1. 4H-SiC (space group P63mc), interstitial C next to interstitial C, net spin 1 μB at charge +1 and 0 μB at charge 0: HISS (remark: this method missed its lab check) trap level E_t − E_v (+/0) 0.87 eV, donor ionization energy (+/0) 2.81 eV
2. cubic Y2O3 (space group Ia-3), Hf on Y's site next to interstitial O, in its lowest form at each charge: DD-r2SCAN (remark: not checked against measurements) trap level E_t − E_v (-/2-) 6.35 eV, rate of change with pressure of E_T − E_V for the (-1/-2) level 24 meV/GPa, pressure dependence of the (-1/-2) level depth below E_C, d(E_C − E_T)/dP 6 meV/GPa
3. wurtzite AlN (space group P6_3mc), Be–Ge defect pair (Be_{Al}–Ge_{Al}), lowest formation energy configuration for each q: DD-r2SCAN (remark: the pair may not be bound; its two charges lie on unlike sites or axes; not checked against measurements) trap level E_t − E_v (0/2-) 5.87 eV, rate of change with pressure of E_T − E_V for the (0/-2) level 30 meV/GPa, pressure dependence of the (0/-2) level depth below E_C, d(E_C − E_T)/dP 14 meV/GPa
4. rutile GeO2 (space group P42/mnm), Ni on Ge's site, net spin 0 μB at charge 0 and 1 μB at charge -1: HISS (remark: this method missed its lab check) acceptor ionization energy (0/-) 1.39 eV, trap depth E_c − E_t (0/-) 3.65 eV
5. CuAu-ordered Ga0.5Al0.5As, Mn dopant on an Al site, ordered alloy: r2SCAN with HSE06 band edges (remark: less sure for a partly filled d or f shell; a charge may not be stable; this method missed its lab check) trap level E_t − E_v (+/0) 0.15 eV, donor ionization energy (+/0) 1.69 eV, acceptor ionization energy (0/-) 0.33 eV, trap depth E_c − E_t (0/-) 1.52 eV
6. rhombohedral LaAlO3 (space group R-3c), Cl interstitial: r2SCAN with HSE06 band edges (remark: a lower state may be missing; r2SCAN misplaces the host's 4f levels; a charge may not be stable; the carriers may be the host's own; the host's gap may be too narrow; the guest may have taken a host atom's site) trap level E_t − E_v (3+/+) 0.30 eV, trap depth E_c − E_t (3+/+) 5.02 eV
7. B1 PbS, Er dopant on a Pb site: HSE06 + a hydrogenic model with r2SCAN's band mass (remark: spin-orbit coupling matters here, and is left out; this method missed its lab check; 4f levels left out) trap level E_t − E_v (+/0) 0.80 eV, donor ionization energy (+/0) 0.00 eV
8. Mg3CdTe4 (space group P-43m), Sb on Mg's site, an ordered alloy: r2SCAN+rVV10 with HSE06 band edges (remark: spin-orbit coupling matters here, and is left out; a charge may not be stable; the host's gap may be too narrow) trap level E_t − E_v (2+/+) 0.29 eV, trap depth E_c − E_t (2+/+) 2.47 eV
9. ordered Hf0.5Zr0.5O2 (space group Pc), Ta–H defect pair (Ta_{Hf}–H_{i}), chemically ordered alloy, most stable configuration at every charge state: DD-r2SCAN (remark: not checked against measurements) acceptor ionization energy (0/-) 5.13 eV, rate of change with pressure of E_T − E_V for the (0/-1) level 19 meV/GPa, pressure dependence of the (0/-1) level depth below E_C, d(E_C − E_T)/dP -6 meV/GPa
10. sinoite (Si2N2O), Al–N defect pair (Al_{Si}–N_{O}), lowest formation energy configuration for each q: DFT (r2SCAN) (remark: the pair may not be bound; not checked against measurements) trap level E_t − E_v (-/2-) 2.83 eV, rate of change with pressure of E_T − E_V for the (-1/-2) level 5 meV/GPa, pressure dependence of the (-1/-2) level depth below E_C, d(E_C − E_T)/dP 61 meV/GPa
11. interstitial Se inside the layer in free-standing monolayer WSe2 (2H) under 4% biaxial tension: r2SCAN+rVV10 (remark: the same atoms are lower as another defect; such values missed their lab check) trap level E_t − E_v (+/0) 0.29 eV, donor ionization energy (+/0) 0.82 eV
12. monoclinic ZrO2 (space group P21/c), La on Zr's site next to Nb on Zr's site, in its lowest form at each charge: DFT (r2SCAN) (remark: the pair may not be bound; not checked against measurements) trap level E_t − E_v (-/2-) 3.89 eV, rate of change with pressure of E_T − E_V for the (-1/-2) level 30 meV/GPa, pressure dependence of the (-1/-2) level depth below E_C, d(E_C − E_T)/dP -29 meV/GPa